Calculated properties

crystal	space group	functional	absorptive part ε2 of the interband dielectric function averaged from 800 to 2500 nm
ScPt2	Pnma, no. 62	r2SCAN	36
niobium subcarbide	Pbcn, no. 60	r2SCAN	42
Sc2RhIrIn4	Amm2, no. 38	r2SCAN	23
Ti4Ru5Ga	P4/mmm, no. 123	r2SCAN	14
Sc2Ni3RhSi4	P-4m2, no. 115	r2SCAN	26
ScHf4Zn5	P4/mmm	r2SCAN	26
ordered Mg1.5Zn0.5Sn	Ibam, no. 72	r2SCAN	15
TaW3	R-3m, no. 166	r2SCAN	34
TiIr2	Cmmm	r2SCAN	30
Li2AgAl2	R-3m	r2SCAN	6.3
Ni2PtSi2	P4/mbm, no. 127	r2SCAN	28
Y4HfZn5	P4/mmm	r2SCAN	19